crystal, symmetry, case, theory, electron affinity [eV]
Al2SbAs, P-4m2, "(100) surface, ending in AlSb over AlAs, from the bulk band edges", r2SCAN+rVV10, 4.24
AgS2O6F2(100) slab, "P2_1/c, #14", "outermost layer O, subsurface SO, from the bulk band edges", r²SCAN, 7.90
Ag2MgF8(011) slab, "P2_1/c, #14", "outermost layer F, subsurface F (out of AgF), Ag (out of AgF), F and F, from the bulk band edges", HSE06, 7.93
double perovskite Ba2YNbO6(100) slab, -, "outermost layer O, subsurface 2 Ba, from the bulk band edges", r²SCAN, 0.77